First-principles data

[MACE-MPA-0 (machine-learned potential)] WRuNi2 (I4/mmm), (100) surface, 3.6 Å film: E_surf = 2.30 J/m^2
[r2SCAN] Ga-Al-Bi compound GaAlBi2 (R3m, no. 160), (11-20) surface, 6.7 Å thin film: E_surf = 0.46 J/m^2
[PET-OMAD-S (machine-learned potential)] Y3Ag2Al (P4/mmm), (110) surface, 7.5 Å film: E_surf = 1.04 J/m^2
[vdW-DF3-opt2] titanium niobium germanide TiNbGe (P4/nmm, no. 129), (100) surface, 10.8 Å thin film (remark: doubtful: it includes the strain energy of another functional's geometry): E_surf = 2.38 J/m^2
[PET-MAD-S 1.6 (machine-learned potential)] Mg-Y-Pd-Au compound Mg3Y3Pd2Au (P-62m, no. 189), (10-10) surface, 19.3 Å thin film: E_surf = 1.23 J/m^2
[PET-OMAD-S (machine-learned potential)] SrZn3 (Pmmn), (100) surface, 10.7 Å film: E_surf = 0.76 J/m^2
[HSE06] iron bismuth fluoride FeBi2F8 (C2/m, no. 12), (010) surface, 7.3 Å thin film: E_surf = 0.37 J/m^2
[HSE06] Mg2Zn3SSe4 (Cm, no. 8), (010) surface, 6.0 Å thin film: E_surf = 0.46 J/m^2
[r²SCAN+D3(BJ)] Ca-Mg-Sc compound Ca3Mg4Sc (P4/mmm, no. 123), (110) surface, 13.4 Å thin film: E_surf = 0.84 J/m^2
[r2SCAN] Co-Ga-Al compound Co3Ga2Al (P4/mmm, no. 123), (110) surface, 6.0 Å thin film: E_surf = 1.95 J/m^2
[PET-OMAD-S (machine-learned potential)] Ca-La-Au-Zn compound CaLaAuZn (F-43m, no. 216), (110) surface, 5.2 Å thin film: E_surf = 0.67 J/m^2
[HSE06] Os-Ga compound OsGa2 (Fddd, no. 70), (001) surface, 4.3 Å thin film (remark: doubtful: it includes the strain energy of another functional's geometry): E_surf = 2.00 J/m^2
[HSE06] Ni-Ag-Al compound NiAgAl2 (P4/mmm, no. 123), (110) surface, 8.2 Å thin film (remark: doubtful: it includes the strain energy of another functional's geometry): E_surf = 1.31 J/m^2
[MEAM (force field)] Fe-Al compound Fe5Al6 (Immm, no. 71), (001) surface, 11.8 Å thin film: E_surf = 1.64 J/m^2
[PBEsol] ThCuAsO (P4/nmm), (100) surface, 5.9 Å film: E_surf = 1.54 J/m^2
[r²SCAN+D3(BJ)+SOC] titanium vanadium arsenide TiVAs (P4/nmm, no. 129), (100) surface, 7.1 Å thin film: E_surf = 2.54 J/m^2
[r2SCAN] SrCaNI (R-3m, no. 166), (11-20) surface, 3.9 Å thin film: E_surf = 0.38 J/m^2
[HSE12s] CsSnF2Br (Cm, no. 8), (010) surface, 10.7 Å thin film (remark: doubtful: it includes the strain energy of another functional's geometry): E_surf = 0.07 J/m^2
[r2SCAN] CaYSeS (R3m, no. 160), (11-20) surface, 9.9 Å thin film: E_surf = 1.02 J/m^2
[PBEsol] titanium hafnium niobium carbide TiHfNbC3 (I4mm, no. 107), (110) surface, 4.5 Å thin film: E_surf = 1.97 J/m^2
[HSE06] iron silicide Fe3Si4 (C2/m, no. 12), (010) surface, 7.2 Å thin film (remark: doubtful: it includes the strain energy of another functional's geometry): E_surf = 1.63 J/m^2
[PET-OMAD-S (machine-learned potential)] Mg-Pt-Au compound Mg3PtAu2 (P4/mmm, no. 123), (101) surface, 6.0 Å thin film: E_surf = 1.23 J/m^2
[r²SCAN+rVV10] Sc4Ir2Rh (R-3m), (10-11) surface, 7.6 Å film: E_surf = 1.98 J/m^2
[HSE03] barium platinum antimonide BaPt2Sb2 (C2/m, no. 12), (110) surface, 4.8 Å thin film (remark: doubtful: it includes the strain energy of another functional's geometry): E_surf = 0.53 J/m^2
[HSE06] Y-Pd-Cu-Zn compound Y4PdCu2Zn (R-3m, no. 166), (11-20) surface, 7.3 Å thin film (remark: doubtful: it includes the strain energy of another functional's geometry): E_surf = 1.16 J/m^2
[PBEsol] Heusler ScPd2Sn, (110) surface, 6.9 Å thin film: E_surf = 1.28 J/m^2
[r2SCAN] Ba2RuO2Se2 (C2/m), (010) surface, 4.0 Å film: E_surf = 0.61 J/m^2
[PBEsol] ZrGe (Pnma), (110) surface, 6.8 Å film: E_surf = 1.70 J/m^2
[HISS] V-W compound VW8 (I4/mmm, no. 139), (100) surface, 14.1 Å thin film (remark: doubtful: it includes the strain energy of another functional's geometry): E_surf = 4.90 J/m^2
[r²SCAN+D3(BJ)-ATM+SOC] In-Al compound In2Al (C2/c, no. 15), (001) surface, 8.9 Å thin film: E_surf = 0.60 J/m^2
[EAM (force field)] Ta-Mo compound Ta6Mo (R-3, no. 148), (10-11) surface, 8.2 Å thin film: E_surf = 2.46 J/m^2
[SevenNet-l3i5 (machine-learned potential)] Li2CdGeS4 (Pmn21), (110) surface, 10.2 Å film: E_surf = 0.26 J/m^2